{"formula": "Al2InP3", "sg": "P6322", "xc": "DFT (PBEsol)", "V/N [Å³/atom]": 17.6}
{"formula": "MgGdCu2", "sg": "Fm-3m", "xc": "HSE06 hybrid DFT", "formation energy per atom [eV/atom]": -0.17}
{"formula": "WRu2Ir", "sg": "Cmcm", "xc": "optB88-vdW", "remark": "doubtful: it includes the strain energy of another functional's geometry", "formation energy per atom [eV/atom]": -0.23}
{"formula": "VMoSe2Te2", "sg": "P-6m2", "xc": "rVV10", "density of states within about 0.2 eV of the Fermi energy [states/eV per atom]": 0.258, "near-EF spin polarization [%]": -3.46, "GH [GPa]": 20.67, "isotropic Young's modulus in the Voigt–Reuss–Hill (VRH) scheme [GPa]": 52.79, "elastic tensor component C11 [GPa]": 100.1, "elastic tensor component C12 [GPa]": 39.79}